Simulation summary

amorphous InGaZnO$_4$ (a-InGaZnO$_4$), O atom (bonded to 2 Ga and 1 Zn; 3.67 Å from the defect) at interstitial H (charge -1; as a hydroxyl; nearest metals Ga at 2.2 Å, Zn at 2.3 Å, Ga at 2.7 Å, Ga at 2.7 Å and In at 3.0 Å) by HSE06 on r2SCAN geometries (remark: such values missed their lab check; a learned potential made the glass; metals trap two of the electrons, and in HSE06 such forms are almost never as stable as charge +1) → ¹⁷O quadrupole coupling C_Q (eQV_zz/h) 4.42 MHz